When a Ga atom (bonded to 4 O at 1.83 to 1.88 Å) (the lower in coupling of 2 such) in glassy Ga2O3 (pristine, quenched model 5) is calculated with r²SCAN with semicore states (remark: such values missed their lab check; a learned potential made the glass), the C_Q(⁷¹Ga) is 11.2 MHz.

We ran HSE06 on r²SCAN geometries on a Ga atom (bonded to 4 O; to 5 O without the defect; 2.86 Å from the defect) at interstitial H (charge -1; as H on metal; nearest metals Ga at 1.5 Å, Ga at 2.6 Å, Ga at 2.9 Å, In at 2.9 Å and Ga at 3.0 Å) in amorphous InGaO_x (In/Ga = 1/1) (remark: such values missed their lab check; a learned potential made the glass; usually not the lowest form at this charge; includes a lasting rearrangement of the glass) and found that its C_Q(⁷¹Ga) is 14.9 MHz.

We ran LAK on r²SCAN geometries on a Ga atom (bonded to 4 O at 1.86 to 1.92 Å) in amorphous In-Ga oxide (In:Ga = 1:5) (defect-free, quenched sample 7) (remark: such values missed their lab check; a learned potential made the glass) and found that its C_Q(⁷¹Ga) is -23.0 MHz.

We ran r²SCAN on a Ga atom (with a share of the trapped electrons; neighbours O at 1.88, 1.90 and 1.95 Å; nearest metal In at 2.63 Å; 1.7 Å from the defect) at an O vacancy (charge 0; the missing O was bonded to 1 In, 2 Ga and 1 Zn; nearest metals In at 1.6 Å, Ga at 1.7 Å, Ga at 2.3 Å, Zn at 2.8 Å and Ga at 3.4 Å) in amorphous In-Ga-Zn oxide (In:Ga:Zn = 2:3:1) (remark: such values missed their lab check; a learned potential made the glass) and found that its C_Q(⁷¹Ga) is -13.1 MHz and its electric-field-gradient (EFG) asymmetry η is 0.41.

When a Ga atom (bonded to 4 O; 3.85 Å from the defect) at interstitial H (charge -1; as H on metal; nearest metals Ga at 1.6 Å, Ga at 1.6 Å, Ga at 2.9 Å, Ga at 3.0 Å and Ga at 3.3 Å) in amorphous Ga-Zn oxide (Ga:Zn = 5:1) is calculated with HSE06 on r²SCAN geometries (remark: such values missed their lab check; a learned potential made the glass; usually not the lowest form at this charge), the C_Q(⁷¹Ga) is 33.6 MHz.

When a Ga atom (bonded to 4 O; 2.36 Å from the defect) at an O vacancy (charge +2; the missing O was bonded to 1 In and 2 Ga; nearest metals In at 2.3 Å, Ga at 2.3 Å, Ga at 2.4 Å, In at 2.9 Å and In at 3.4 Å) in a-In–Ga–Zn–O with cation ratio In:Ga:Zn = 3:2:1 is calculated with HSE06 on r²SCAN geometries (remark: such values missed their lab check; a learned potential made the glass; includes a lasting rearrangement of the glass), the C_Q(⁷¹Ga) is -28.2 MHz.

We ran LAK on r²SCAN geometries on a Ga atom (bonded to 4 O; 2.40 Å from the defect) at interstitial H (charge -1; as a hydroxyl; nearest metals Zn at 2.4 Å, Ga at 2.4 Å, Ga at 2.4 Å, Ga at 2.5 Å and Ga at 2.7 Å) in a-In–Ga–Zn–O with cation ratio In:Ga:Zn = 1:4:1 (remark: such values missed their lab check; a learned potential made the glass; metals trap two of the electrons, and in HSE06 such forms are almost never as stable as charge +1; includes a lasting rearrangement of the glass) and found that its C_Q(⁷¹Ga) is -25.2 MHz.

When a Ga atom (with a share of the trapped electrons; neighbours O at 1.86, 1.87 and 2.05 Å; nearest metal Zn at 2.40 Å; 2.12 Å from the defect) at an O vacancy with one H 2.5 Å away (charge -1; as H on metal; the missing O was bonded to 2 Ga and 2 Zn; the metals nearest to the vacant site are Zn at 1.6 Å, Ga at 2.1 Å, Ga at 2.2 Å, Zn at 2.4 Å and Ga at 3.6 Å) in amorphous Ga-Zn oxide (Ga:Zn = 2:1) is calculated with r²SCAN (remark: such values missed their lab check; a learned potential made the glass; metals trap two of the electrons), the C_Q(⁷¹Ga) is 33.7 MHz and the electric-field-gradient (EFG) asymmetry η is 0.50.

When a Ga atom (bonded to 4 O; 3.18 Å from the defect) at an O vacancy holding one H (charge -1; as H on metal; the missing O was bonded to 1 In and 2 Ga; nearest metals Ga at 1.6 Å, In at 1.7 Å, Ga at 2.1 Å, Ga at 3.2 Å and Ga at 3.8 Å) in amorphous InGaO_x (In/Ga = 1/2) is calculated with LAK on r²SCAN geometries (remark: such values missed their lab check; a learned potential made the glass; metals trap two of the electrons, and in HSE06 such forms are almost never as stable as charge +1), the C_Q(⁷¹Ga) is -12.1 MHz.

We ran HSE06 on r²SCAN geometries on a Ga atom (bonded to 4 O; 3.91 Å from the defect) at an O vacancy (charge +2; the missing O was bonded to 4 In; nearest metals In at 2.2 Å, In at 2.5 Å, In at 2.5 Å, In at 2.6 Å and In at 3.1 Å) in amorphous In-Ga-Zn oxide (In:Ga:Zn = 4:1:1) (remark: such values missed their lab check; a learned potential made the glass) and found that its C_Q(⁷¹Ga) is -8.9 MHz.

We ran r²SCAN on a Ga atom (bonded to 4 O; 3.02 Å from the defect) at interstitial H (charge -1; as a hydroxyl; nearest metals Zn at 2.3 Å, Zn at 2.4 Å, Zn at 2.6 Å, Zn at 2.7 Å and Ga at 3.0 Å) in amorphous GaZnO_x (Ga/Zn = 1/2) (remark: such values missed their lab check; a learned potential made the glass; metals trap two of the electrons, and in HSE06 such forms are almost never as stable as charge +1; includes a lasting rearrangement of the glass) and found that its C_Q(⁷¹Ga) is 20.5 MHz and its electric-field-gradient (EFG) asymmetry η is 0.51.

When a Ga atom (neighbours O at 1.80, 1.81, 1.85 and 1.86 Å; nearest metal Zn at 2.97 Å; 2.17 Å from the defect) at interstitial H (charge +1; as a hydroxyl; nearest metals Ga at 2.2 Å, Zn at 2.3 Å, Zn at 2.3 Å, Zn at 2.7 Å and Zn at 2.8 Å) in a-In–Ga–Zn–O with cation ratio In:Ga:Zn = 1:3:6 is calculated with LAK on r²SCAN geometries (remark: such values missed their lab check; a learned potential made the glass; includes a lasting rearrangement of the glass), the C_Q(⁷¹Ga) is 9.9 MHz and the electric-field-gradient (EFG) asymmetry η is 0.76.

We ran LAK on r²SCAN geometries on a Ga atom (neighbours O at 1.87, 1.87, 1.89, 2.01 and 2.16 Å; nearest metal Zn at 2.83 Å; 2.48 Å from the defect) at an O vacancy (charge +2; the missing O was bonded to 2 Ga and 1 Zn; nearest metals Ga at 2.5 Å, Zn at 2.7 Å, Ga at 2.7 Å, Ga at 2.9 Å and Ga at 3.1 Å) in a-In–Ga–Zn–O with cation ratio In:Ga:Zn = 1:2:1 (remark: such values missed their lab check; a learned potential made the glass) and found that its C_Q(⁷¹Ga) is 32.0 MHz and its electric-field-gradient (EFG) asymmetry η is 0.69.

When a Ga atom (bonded to 5 O; 3.51 Å from the defect) at an O vacancy with one H 3.8 Å away (charge -1; as H on metal; the missing O was bonded to 1 Ga and 2 Zn; the metals nearest to the vacant site are In at 1.6 Å, In at 1.8 Å, Zn at 1.9 Å, Zn at 3.5 Å and In at 3.6 Å) in a-In–Ga–Zn–O with cation ratio In:Ga:Zn = 5:1:3 is calculated with r²SCAN (remark: such values missed their lab check; a learned potential made the glass; it may ionize in a larger cell; metals trap two of the electrons, and in HSE06 such forms are almost never as stable as charge +1), the C_Q(⁷¹Ga) is -24.3 MHz and the electric-field-gradient (EFG) asymmetry η is 0.51.

We ran LAK on r²SCAN geometries on a Ga atom (bonded to 4 O; 2.44 Å from the defect) at an O vacancy (charge 0; the missing O was bonded to 2 In and 1 Ga; nearest metals In at 1.4 Å, In at 2.3 Å, Ga at 2.4 Å, In at 3.1 Å and Zn at 3.2 Å) in a-InGaZnO4 obtained at a quenching rate of 3 K ps⁻¹ (remark: such values missed their lab check; a learned potential made the glass) and found that its C_Q(⁷¹Ga) is -28.7 MHz.

When a Ga atom (bonded to 4 O; 2.97 Å from the defect) at an O vacancy holding one H (charge -1; as H on metal; the missing O was bonded to 2 In and 1 Ga; nearest metals Ga at 1.6 Å, In at 1.9 Å, In at 2.4 Å, In at 3.1 Å and Ga at 3.1 Å) in amorphous InGaO_x (In/Ga = 2/1) is calculated with r²SCAN (remark: such values missed their lab check; a learned potential made the glass; metals trap two of the electrons, and in HSE06 such forms are almost never as stable as charge +1; the sign means little, as η is near 1), the C_Q(⁷¹Ga) is 17.6 MHz and the electric-field-gradient (EFG) asymmetry η is 0.99.

We ran r²SCAN on a Ga atom (bonded to 4 O; 3.98 Å from the defect) at an O vacancy with one H 3.7 Å away (charge -1; as H on metal; the missing O was bonded to 1 In, 1 Ga and 2 Zn; the metals nearest to the vacant site are Zn at 1.6 Å, In at 2.0 Å, In at 2.2 Å, Zn at 2.3 Å and Ga at 3.0 Å) in a-In–Ga–Zn–O with cation ratio In:Ga:Zn = 4:2:3 (remark: such values missed their lab check; a learned potential made the glass; it may ionize in a larger cell; metals trap two of the electrons, and in HSE06 such forms are almost never as stable as charge +1) and found that its C_Q(⁷¹Ga) is -14.0 MHz and its electric-field-gradient (EFG) asymmetry η is 0.89.

We ran r²SCAN with semicore states on a Ga atom (bonded to 4 O at 1.82 to 1.87 Å) in a-In–Ga–Zn–O with cation ratio In:Ga:Zn = 2:1:3 (pristine, quenched model 5) (remark: such values missed their lab check; a learned potential made the glass) and found that its C_Q(⁷¹Ga) is -17.7 MHz.

When a Ga atom (bonded to 4 O; 2.22 Å from the defect) at an O vacancy (charge +2; the missing O was bonded to 3 Ga; nearest metals Ga at 1.8 Å, Ga at 2.2 Å, Ga at 2.5 Å, Zn at 2.9 Å and Zn at 3.8 Å) in amorphous GaZnO_x (Ga/Zn = 1/1) is calculated with LAK on r²SCAN geometries (remark: such values missed their lab check; a learned potential made the glass; includes a lasting rearrangement of the glass), the C_Q(⁷¹Ga) is 30.8 MHz.

We ran r²SCAN on a Ga atom (bonded to 4 O; 3.68 Å from the defect) at an O vacancy holding two H (charge 0; as two H on metals; the missing O was bonded to 3 In and 1 Ga; nearest metals In at 2.1 Å, Ga at 2.2 Å, In at 2.3 Å, In at 2.4 Å and In at 3.3 Å) in amorphous InGaO_x (In/Ga = 3/1) (remark: such values missed their lab check; a learned potential made the glass) and found that its C_Q(⁷¹Ga) is -15.3 MHz and its electric-field-gradient (EFG) asymmetry η is 0.57.